Simulation summary

| crystal | space group | system | theory | remark | result |
|---|---|---|---|---|---|
| Lu₄B₃C₄ | P1̄ | r2SCAN structure, axes a < b < c | r2SCAN + Boltzmann transport with a constant relaxation time | this method missed its lab check on Hall coefficients for a constant mean free path; the mean Hall coefficient's sign depends on the scattering that is assumed; so anisotropic that a polycrystal's value can lie far from the mean | orientationally averaged weak-field ordinary Hall coefficient at 295 K -0.549 ×10⁻¹⁰ m³/C |
| YAl₂Si₂ | P3̄m1 | r2SCAN structure | LAK + Boltzmann transport with a constant relaxation time | the same calculation in r2SCAN missed its lab check on Hall coefficients for a constant mean free path; so anisotropic that a polycrystal's value can lie far from the mean | weak-field ordinary Hall coefficient at 295 K with the magnetic field along the a axis -0.877 ×10⁻¹⁰ m³/C; normal Hall coefficient at 295 K in a weak magnetic field parallel to c (negative for n-type conduction) -2.20 ×10⁻¹⁰ m³/C; orientationally averaged weak-field ordinary Hall coefficient at 295 K -1.32 ×10⁻¹⁰ m³/C |
| V₂CAs MAX phase | - | r2SCAN structure | LAK + Boltzmann transport with a constant relaxation time | the same calculation in r2SCAN missed its lab check on Hall coefficients for a constant mean free path | weak-field ordinary Hall coefficient at 295 K with the magnetic field along the a axis -1.92 ×10⁻¹⁰ m³/C; normal Hall coefficient at 295 K in a weak magnetic field parallel to c (negative for n-type conduction) -2.22 ×10⁻¹⁰ m³/C; orientationally averaged weak-field ordinary Hall coefficient at 295 K -2.02 ×10⁻¹⁰ m³/C |
| nickeline (nickel arsenide) | P6₃/mmc | r2SCAN structure | PBEsol + Boltzmann transport with a constant mean free path | the same calculation in r2SCAN missed its lab check; the lattice has imaginary phonons at 295 K in one or more functionals; the mean Hall coefficient's sign depends on the scattering that is assumed | weak-field ordinary Hall coefficient at 295 K with the magnetic field along the a axis -0.020 ×10⁻¹⁰ m³/C; normal Hall coefficient at 295 K in a weak magnetic field parallel to c (negative for n-type conduction) -1.34 ×10⁻¹⁰ m³/C; orientationally averaged weak-field ordinary Hall coefficient at 295 K -0.459 ×10⁻¹⁰ m³/C |
| CsCl-type YTl | - | r2SCAN structure | LAK + Boltzmann transport with a constant mean free path | the same calculation in r2SCAN missed its lab check | ordinary R_H at 295 K (low-field limit, negative if electron-like) -1.90 ×10⁻¹⁰ m³/C |
| La₂Ni₂In | Pbam | r2SCAN structure, axes c < a < b | LAK + Boltzmann transport with a constant relaxation time | the same calculation in r2SCAN missed its lab check on Hall coefficients for a constant mean free path; so anisotropic that a polycrystal's value can lie far from the mean | weak-field ordinary Hall coefficient at 295 K with the magnetic field along the a axis -0.086 ×10⁻¹⁰ m³/C; initial slope dρ_H/dB of the ordinary Hall resistivity for B ∥ b at 295 K (negative if electron-like) -2.09 ×10⁻¹⁰ m³/C; normal Hall coefficient at 295 K in a weak magnetic field parallel to c (negative for n-type conduction) -12.3 ×10⁻¹⁰ m³/C; orientationally averaged weak-field ordinary Hall coefficient at 295 K -4.83 ×10⁻¹⁰ m³/C |
| TiPtSi | Pnma | r2SCAN structure, axes b < a < c | LAK + Boltzmann transport with a constant relaxation time | the same calculation in r2SCAN missed its lab check on Hall coefficients for a constant mean free path; a component's sign depends on the scattering that is assumed | weak-field ordinary Hall coefficient at 295 K with the magnetic field along the a axis -32.4 ×10⁻¹⁰ m³/C; initial slope dρ_H/dB of the ordinary Hall resistivity for B ∥ b at 295 K (negative if electron-like) 50.8 ×10⁻¹⁰ m³/C; normal Hall coefficient at 295 K in a weak magnetic field parallel to c (negative for n-type conduction) -0.360 ×10⁻¹⁰ m³/C; orientationally averaged weak-field ordinary Hall coefficient at 295 K 6.02 ×10⁻¹⁰ m³/C |
| Ru₂Al₃ | I4/mmm | r2SCAN structure | r2SCAN with spin–orbit coupling + Boltzmann transport with a constant mean free path | the same calculation in r2SCAN missed its lab check; so anisotropic that a polycrystal's value can lie far from the mean | weak-field ordinary Hall coefficient at 295 K with the magnetic field along the a axis 2.92 ×10⁻¹⁰ m³/C; normal Hall coefficient at 295 K in a weak magnetic field parallel to c (negative for n-type conduction) 3.85 ×10⁻¹⁰ m³/C; orientationally averaged weak-field ordinary Hall coefficient at 295 K 3.23 ×10⁻¹⁰ m³/C |
| B2 YMg | Pm3̄m | r2SCAN structure | r2SCAN + Boltzmann transport with a constant relaxation time | this method missed its lab check on Hall coefficients for a constant mean free path; the mean Hall coefficient's sign depends on the scattering that is assumed | ordinary R_H at 295 K (low-field limit, negative if electron-like) 0.377 ×10⁻¹⁰ m³/C |
| Sr₂Pd₂Al | Fdd2 | r2SCAN structure, axes c < a < b | r2SCAN + Boltzmann transport with a constant mean free path | this method missed its lab check; the mean Hall coefficient's sign depends on the scattering that is assumed; the bands' parts of the mean Hall coefficient nearly cancel, so unequal scattering could change even its sign | weak-field ordinary Hall coefficient at 295 K with the magnetic field along the a axis -1.05 ×10⁻¹⁰ m³/C; initial slope dρ_H/dB of the ordinary Hall resistivity for B ∥ b at 295 K (negative if electron-like) 1.43 ×10⁻¹⁰ m³/C; normal Hall coefficient at 295 K in a weak magnetic field parallel to c (negative for n-type conduction) 0.414 ×10⁻¹⁰ m³/C; orientationally averaged weak-field ordinary Hall coefficient at 295 K 0.265 ×10⁻¹⁰ m³/C |
| YAuIn | P-62m | r2SCAN structure | r2SCAN + Boltzmann transport with a constant relaxation time | this method missed its lab check on Hall coefficients for a constant mean free path; so anisotropic that a polycrystal's value can lie far from the mean | weak-field ordinary Hall coefficient at 295 K with the magnetic field along the a axis 3.56 ×10⁻¹⁰ m³/C; normal Hall coefficient at 295 K in a weak magnetic field parallel to c (negative for n-type conduction) 77.1 ×10⁻¹⁰ m³/C; orientationally averaged weak-field ordinary Hall coefficient at 295 K 28.1 ×10⁻¹⁰ m³/C |
| η-AuSn₄ | Ccce | r2SCAN structure, axes c < a < b | LAK + Boltzmann transport with a constant relaxation time | the same calculation in r2SCAN missed its lab check on Hall coefficients for a constant mean free path | weak-field ordinary Hall coefficient at 295 K with the magnetic field along the a axis 1.33 ×10⁻¹⁰ m³/C; initial slope dρ_H/dB of the ordinary Hall resistivity for B ∥ b at 295 K (negative if electron-like) -3.12 ×10⁻¹⁰ m³/C; normal Hall coefficient at 295 K in a weak magnetic field parallel to c (negative for n-type conduction) -0.157 ×10⁻¹⁰ m³/C; orientationally averaged weak-field ordinary Hall coefficient at 295 K -0.649 ×10⁻¹⁰ m³/C |
| LiCu₂P₂ | I4/mmm | r2SCAN structure | HSE06 + Boltzmann transport with a constant mean free path | the same calculation in r2SCAN missed its lab check | weak-field ordinary Hall coefficient at 295 K with the magnetic field along the a axis 2.67 ×10⁻¹⁰ m³/C; normal Hall coefficient at 295 K in a weak magnetic field parallel to c (negative for n-type conduction) 1.59 ×10⁻¹⁰ m³/C; orientationally averaged weak-field ordinary Hall coefficient at 295 K 2.31 ×10⁻¹⁰ m³/C |
| LuPtIn | P6̄2m | r2SCAN structure | HSE06 + Boltzmann transport with a constant relaxation time | the same calculation in r2SCAN missed its lab check on Hall coefficients for a constant mean free path; so anisotropic that a polycrystal's value can lie far from the mean | weak-field ordinary Hall coefficient at 295 K with the magnetic field along the a axis 2.27 ×10⁻¹⁰ m³/C; normal Hall coefficient at 295 K in a weak magnetic field parallel to c (negative for n-type conduction) 11.8 ×10⁻¹⁰ m³/C; orientationally averaged weak-field ordinary Hall coefficient at 295 K 5.45 ×10⁻¹⁰ m³/C |
| Os₂Al₃ | I4/mmm | r2SCAN structure | HSE06 + Boltzmann transport with a constant mean free path | the same calculation in r2SCAN missed its lab check; so anisotropic that a polycrystal's value can lie far from the mean | weak-field ordinary Hall coefficient at 295 K with the magnetic field along the a axis 2.27 ×10⁻¹⁰ m³/C; normal Hall coefficient at 295 K in a weak magnetic field parallel to c (negative for n-type conduction) 4.13 ×10⁻¹⁰ m³/C; orientationally averaged weak-field ordinary Hall coefficient at 295 K 2.89 ×10⁻¹⁰ m³/C |
| Li₂BaMg₂Ge₂ | R3̄m | r2SCAN structure | LAK + Boltzmann transport with a constant mean free path | the same calculation in r2SCAN missed its lab check; its Fermi surface is small, so slight doping could change this greatly | weak-field ordinary Hall coefficient at 295 K with the magnetic field along the a axis -322 ×10⁻¹⁰ m³/C; normal Hall coefficient at 295 K in a weak magnetic field parallel to c (negative for n-type conduction) 291 ×10⁻¹⁰ m³/C; orientationally averaged weak-field ordinary Hall coefficient at 295 K -118 ×10⁻¹⁰ m³/C |
| YOsB₂ | Pnma | r2SCAN structure, axes b < a < c | r2SCAN + Boltzmann transport with a constant relaxation time | this method missed its lab check on Hall coefficients for a constant mean free path; a component's sign depends on the scattering that is assumed | weak-field ordinary Hall coefficient at 295 K with the magnetic field along the a axis -16.7 ×10⁻¹⁰ m³/C; initial slope dρ_H/dB of the ordinary Hall resistivity for B ∥ b at 295 K (negative if electron-like) -7.51 ×10⁻¹⁰ m³/C; normal Hall coefficient at 295 K in a weak magnetic field parallel to c (negative for n-type conduction) -7.64 ×10⁻¹⁰ m³/C; orientationally averaged weak-field ordinary Hall coefficient at 295 K -10.6 ×10⁻¹⁰ m³/C |
| Y₂Ni₂Sn | Immm | r2SCAN structure, axes a < b < c | r2SCAN with spin–orbit coupling + Boltzmann transport with a constant relaxation time | the same calculation in r2SCAN missed its lab check on Hall coefficients for a constant mean free path; a component's sign depends on the scattering that is assumed | weak-field ordinary Hall coefficient at 295 K with the magnetic field along the a axis -4.22 ×10⁻¹⁰ m³/C; initial slope dρ_H/dB of the ordinary Hall resistivity for B ∥ b at 295 K (negative if electron-like) -3.90 ×10⁻¹⁰ m³/C; normal Hall coefficient at 295 K in a weak magnetic field parallel to c (negative for n-type conduction) -0.510 ×10⁻¹⁰ m³/C; orientationally averaged weak-field ordinary Hall coefficient at 295 K -2.88 ×10⁻¹⁰ m³/C |
| antiperovskite Sc₃PbB | - | r2SCAN structure | LAK + Boltzmann transport with a constant mean free path | the same calculation in r2SCAN missed its lab check; the mean Hall coefficient's sign depends on the scattering that is assumed | ordinary R_H at 295 K (low-field limit, negative if electron-like) 2.66 ×10⁻¹⁰ m³/C |
| ZrMoP | P6̄2m | r2SCAN structure | PBEsol + Boltzmann transport with a constant relaxation time | the same calculation in r2SCAN missed its lab check on Hall coefficients for a constant mean free path; the mean Hall coefficient's sign depends on the scattering that is assumed; so anisotropic that a polycrystal's value can lie far from the mean | weak-field ordinary Hall coefficient at 295 K with the magnetic field along the a axis 2.72 ×10⁻¹⁰ m³/C; normal Hall coefficient at 295 K in a weak magnetic field parallel to c (negative for n-type conduction) -1.72 ×10⁻¹⁰ m³/C; orientationally averaged weak-field ordinary Hall coefficient at 295 K 1.24 ×10⁻¹⁰ m³/C |
| Ba₂Pd₅Ge₄ | Cmce | r2SCAN structure, axes c < a < b | r2SCAN with spin–orbit coupling + Boltzmann transport with a constant mean free path | the same calculation in r2SCAN missed its lab check; so anisotropic that a polycrystal's value can lie far from the mean | weak-field ordinary Hall coefficient at 295 K with the magnetic field along the a axis -1.47 ×10⁻¹⁰ m³/C; initial slope dρ_H/dB of the ordinary Hall resistivity for B ∥ b at 295 K (negative if electron-like) 5.01 ×10⁻¹⁰ m³/C; normal Hall coefficient at 295 K in a weak magnetic field parallel to c (negative for n-type conduction) 2.28 ×10⁻¹⁰ m³/C; orientationally averaged weak-field ordinary Hall coefficient at 295 K 1.94 ×10⁻¹⁰ m³/C |
| beta-AuCd | - | r2SCAN structure | PBEsol + Boltzmann transport with a constant mean free path | the same calculation in r2SCAN missed its lab check; the lattice has imaginary phonons at 295 K in one or more functionals; the mean Hall coefficient's sign depends on the scattering that is assumed | ordinary R_H at 295 K (low-field limit, negative if electron-like) 0.421 ×10⁻¹⁰ m³/C |
| BaRu2P2 | I4/mmm | r2SCAN structure | r2SCAN with spin–orbit coupling + Boltzmann transport with a constant mean free path | the same calculation in r2SCAN missed its lab check | weak-field ordinary Hall coefficient at 295 K with the magnetic field along the a axis 4.22 ×10⁻¹⁰ m³/C; normal Hall coefficient at 295 K in a weak magnetic field parallel to c (negative for n-type conduction) -1.94 ×10⁻¹⁰ m³/C; orientationally averaged weak-field ordinary Hall coefficient at 295 K 2.17 ×10⁻¹⁰ m³/C |
| YRuSi | Pnma | r2SCAN structure, axes b < a < c | LAK + Boltzmann transport with a constant mean free path | the same calculation in r2SCAN missed its lab check; so anisotropic that a polycrystal's value can lie far from the mean | weak-field ordinary Hall coefficient at 295 K with the magnetic field along the a axis 3.98 ×10⁻¹⁰ m³/C; initial slope dρ_H/dB of the ordinary Hall resistivity for B ∥ b at 295 K (negative if electron-like) 9.80 ×10⁻¹⁰ m³/C; normal Hall coefficient at 295 K in a weak magnetic field parallel to c (negative for n-type conduction) 6.16 ×10⁻¹⁰ m³/C; orientationally averaged weak-field ordinary Hall coefficient at 295 K 6.65 ×10⁻¹⁰ m³/C |
| Ba5Al5Pb | P-6m2 | r2SCAN structure | r2SCAN with spin–orbit coupling + Boltzmann transport with a constant relaxation time | the same calculation in r2SCAN missed its lab check on Hall coefficients for a constant mean free path | weak-field ordinary Hall coefficient at 295 K with the magnetic field along the a axis 8.88 ×10⁻¹⁰ m³/C; normal Hall coefficient at 295 K in a weak magnetic field parallel to c (negative for n-type conduction) -15.9 ×10⁻¹⁰ m³/C; orientationally averaged weak-field ordinary Hall coefficient at 295 K 0.626 ×10⁻¹⁰ m³/C |
| Heusler Pd₂ZrAl | - | r2SCAN structure | PBEsol + Boltzmann transport with a constant mean free path | the same calculation in r2SCAN missed its lab check; the lattice has imaginary phonons at 295 K in one or more functionals | ordinary R_H at 295 K (low-field limit, negative if electron-like) 0.101 ×10⁻¹⁰ m³/C |
| CaPtSn | Pnma | r2SCAN structure, axes b < a < c | r2SCAN + Boltzmann transport with a constant relaxation time | this method missed its lab check on Hall coefficients for a constant mean free path; the mean Hall coefficient's sign depends on the scattering that is assumed | weak-field ordinary Hall coefficient at 295 K with the magnetic field along the a axis 4.49 ×10⁻¹⁰ m³/C; initial slope dρ_H/dB of the ordinary Hall resistivity for B ∥ b at 295 K (negative if electron-like) -2.82 ×10⁻¹⁰ m³/C; normal Hall coefficient at 295 K in a weak magnetic field parallel to c (negative for n-type conduction) -0.349 ×10⁻¹⁰ m³/C; orientationally averaged weak-field ordinary Hall coefficient at 295 K 0.441 ×10⁻¹⁰ m³/C |
| Sr₃Ir₄Sn₄ | I4̄3m | r2SCAN structure | r2SCAN + Boltzmann transport with a constant mean free path | this method missed its lab check; the mean Hall coefficient's sign depends on the scattering that is assumed; the bands' parts of the mean Hall coefficient nearly cancel, so unequal scattering could change even its sign | ordinary R_H at 295 K (low-field limit, negative if electron-like) 1.13 ×10⁻¹⁰ m³/C |
| LaCuSi | P6₃/mmc | r2SCAN structure | HSE06 + Boltzmann transport with a constant relaxation time | the same calculation in r2SCAN missed its lab check on Hall coefficients for a constant mean free path; the mean Hall coefficient's sign depends on the scattering that is assumed; so anisotropic that a polycrystal's value can lie far from the mean | weak-field ordinary Hall coefficient at 295 K with the magnetic field along the a axis 12.6 ×10⁻¹⁰ m³/C; normal Hall coefficient at 295 K in a weak magnetic field parallel to c (negative for n-type conduction) 21.1 ×10⁻¹⁰ m³/C; orientationally averaged weak-field ordinary Hall coefficient at 295 K 15.4 ×10⁻¹⁰ m³/C |
| SrGaSn | P63/mmc | r2SCAN structure | r2SCAN with spin–orbit coupling + Boltzmann transport with a constant mean free path | the same calculation in r2SCAN missed its lab check; so anisotropic that a polycrystal's value can lie far from the mean | weak-field ordinary Hall coefficient at 295 K with the magnetic field along the a axis -26.6 ×10⁻¹⁰ m³/C; normal Hall coefficient at 295 K in a weak magnetic field parallel to c (negative for n-type conduction) -3.20 ×10⁻¹⁰ m³/C; orientationally averaged weak-field ordinary Hall coefficient at 295 K -18.8 ×10⁻¹⁰ m³/C |
| A15 trimolybdenum silicide | - | r2SCAN structure | r2SCAN with spin–orbit coupling + Boltzmann transport with a constant relaxation time | the same calculation in r2SCAN missed its lab check on Hall coefficients for a constant mean free path; the mean Hall coefficient's sign depends on the scattering that is assumed | ordinary R_H at 295 K (low-field limit, negative if electron-like) 0.293 ×10⁻¹⁰ m³/C |
| Hf₉Ni₁₁ | I4/m | r2SCAN structure | LAK + Boltzmann transport with a constant mean free path | the same calculation in r2SCAN missed its lab check | weak-field ordinary Hall coefficient at 295 K with the magnetic field along the a axis 0.600 ×10⁻¹⁰ m³/C; normal Hall coefficient at 295 K in a weak magnetic field parallel to c (negative for n-type conduction) 8.67 ×10⁻¹⁰ m³/C; orientationally averaged weak-field ordinary Hall coefficient at 295 K 3.29 ×10⁻¹⁰ m³/C |